Computed values

With B3LYP-D4/C-PCM, we obtain for the intermediate in the aqueous cleavage of the Si-P bond of Si(OH)3-PH2 (a cluster model of phosphorus-doped silicon) by HF (3 further explicit waters, etchant at 1 mol/L, associative path; at this point: adduct) a r(Si–P_leaving) of 2.282 Å, a silicon–fluorine distance in the new bond of 1.750 Å and an entering group–reaction centre–leaving group bond angle of 88 degrees.